Simulation summary

| crystal | case | method | remark | mean adsorption energy per H atom (H taken from gaseous ½ H2, negative if exothermic) [eV] |
|---|---|---|---|---|
| layer of atomic H on the Ir(111) surface | 10.3 at./nm² of H | r2SCAN+rVV10 on rescaled rev-vdW-DF2 geometries | the same calculation in rev-vdW-DF2 missed its lab check on pure metals | -0.49 |